DFT results

hybrid DFT (HSE06) run on Ti4ZrC4 (I4/m) finished: theoretical band-gap energy = 0.00 eV